Task: estimate the r2SCAN result for an H atom (neighbours Zn at 1.69 Å (which has 4 O), In at 2.18 Å (5 O); nearest O at 2.27 and 2.44 Å) with the most spin in its sphere at interstitial H (charge 0; as H on metal; nearest metals Zn at 1.7 Å, In at 2.2 Å, Zn at 2.5 Å, Ga at 2.8 Å and In at 3.1 Å) in InGaZnO4 in a low-density amorphous state at 5.24 g/cm³ (remark: a learned potential made the glass; the structure isn't a minimum in HSE06; this form is never the stable one in HSE06).
Answer: isotropic ¹H hyperfine coupling 713 MHz, principal ¹H hyperfine value (smallest in size) 710 MHz, principal ¹H hyperfine value (middle in size) 714 MHz and principal ¹H hyperfine value (largest in size) 717 MHz